Calculated properties

SnHf₂S₃Se₃ (P3m1, #156) by r2SCAN+D3(BJ) -> frequency of the lowest Γ-point optical mode (negative values denote imaginary frequencies) 18.21 cm-1
AuLaSrSTe₂ (Cmcm, #63) by DFT (PBEsol) (remark: doubtful) -> static εr 18
Al₂Au₂MgBa (P3̄m1, #164) by MACE-MPA-0 (machine-learned potential) -> elastic stiffness c44 22.98 GPa, Poisson's ratio (Hill) 0.293, polycrystalline longitudinal elastic wave velocity vl 3.557 km/s, shear sound speed (polycrystalline) 1.923 km/s, Debye temperature from elastic constants 223.7 K
Ba₃As₂P (P6̄2m, #189) by PET-OMAD-S+D3(BJ) (machine-learned potential) -> modulus of rigidity (Hill average) 18.00 GPa, E_VRH 46.81 GPa, elastic stiffness c11 58.23 GPa, elastic stiffness c12 31.06 GPa, elastic stiffness c13 29.50 GPa, elastic stiffness c33 55.09 GPa
Ru₂YP₂ (Fmmm, #69) by DFT (PBEsol) -> atomic volume 15 Å3/atom
TiWTa (Amm2, #38) by SevenNet-0 (machine-learned potential) -> B0 205 GPa
AlNaS₂ (P4̄m2, #115) by r2SCANh -> calculated energy band gap 3.7 eV
Zn5Cu4 (I4/mmm) by DFT (PBEsol) -> frequency of the lowest Γ-point optical mode (negative values denote imaginary frequencies) 99.87 cm-1